Calculated properties

We ran GFN1-xTB (tight binding) on SiSn (C2/c) (+0.5% biaxial strain in the (001) plane) and found that its energy relative to the unstrained cell is 0.338 meV/atom and its mean in-plane stress, positive in tension is 0.422 GPa.
We ran PET-OMat-S (machine-learned potential) on TiTaNbMo3 (Cmm2, no. 35) (+0.75% shear deformation between [001] and [010]) and found that its energy relative to the unstrained cell is 0.190 meV/atom and its shear stress is 0.494 GPa.
We ran PBE on AlSb (aluminum antimonide) (Cmcm, no. 63) (+3% [010] uniaxial strain) (remark: doubtful) and found that its energy relative to the unstrained cell is 1.075 meV/atom.
We ran GFN1-xTB (tight binding) on PbRu3O8 (C2/m, no. 12) (-3% [001] uniaxial strain) and found that its energy relative to the unstrained cell is 3.387 meV/atom and its uniaxial stress, positive in tension is -2.423 GPa.
We ran PET-OMAD-S (machine-learned potential) on Hf6CN3 (Pm) (-1.5% biaxial strain in the (100) plane) and found that its energy relative to the unstrained cell is 8.606 meV/atom and its mean in-plane stress, positive in tension is -6.883 GPa.
We ran PBEsol on CsTlTiF6 (P3m1) (-3% uniaxial strain along [11-20], other dimensions held) and found that its energy relative to the unstrained cell is 3.086 meV/atom and its uniaxial stress, positive in tension is -1.207 GPa.
We ran PET-OMat-S (machine-learned potential) on a sheet of ZnCdP2S6 (+2% biaxial strain in its plane) and found that its energy relative to the unstrained cell is 6.258 meV/atom and its mean in-plane stress, positive in tension is 1.464 N/m.
We ran PBEsol on Ge4Si (Imma, no. 74) (under biaxial strain of +3% in the (001) plane, other dimensions fixed) (remark: doubtful) and found that its energy relative to the unstrained cell is 19.04 meV/atom.